Simulation summary

r2SCAN+rVV10 predicts that ordered Ba0.25Ca0.75Te (P6_3/mmc) (temperature: 300 K) has a lattice thermal conductivity (a) of 3.3 W/(m K), a lattice thermal conductivity (b) of 3.3 W/(m K) and a lattice thermal conductivity (c) of 3.2 W/(m K).